Crystal; Functional; Remark; Result
Ta₀.₉Sn₀.₁O₂.₄₅/GaN; r2SCAN with hybrid band edges; "a learned potential made the glass; this method failed a lab check: barrier for electrons"; conduction-edge offset (barrier for electrons) 1.244 eV
Re on a Ga₂AsP(001) substrate; r2SCAN with HSE06 band edges; "this method failed a lab check: a barrier's change between two contacts on one III–V crystal; this method failed a lab check: a barrier's change between two nitrides or other such compounds on Si or Ge"; "barrier height ΦBn 0.98 eV; barrier height ΦBp 0.82 eV"
VPt3 on InGaP2(001); r2SCAN with HSE06 band edges; this method failed its lab check; "barrier height ΦBn 0.67 eV; barrier height ΦBp 1.07 eV"
ML WSi₂N₄/Mo(111) interface; r2SCAN+rVV10 with HSE06 band edges; this method failed a lab check: a barrier's change between two contacts, against spectra; "barrier height ΦBn 0.24 eV; barrier height ΦBp 2.454 eV"